First-principles data

According to r2SCAN, H_i at the core of the undissociated screw dislocation in SiC (F4̄3m, no. 216) (Burgers vector 1/2⟨110⟩, line along ⟨110⟩, core structure: glide set, reconstructed with a double period, one defect per 12.3 Å of line) (remark: this method missed its lab check in Si) has a binding energy to the dislocation (positive if they attract, charge +1) of 2.15 eV and a binding energy to the dislocation (positive if they attract, charge -1) of 2.02 eV.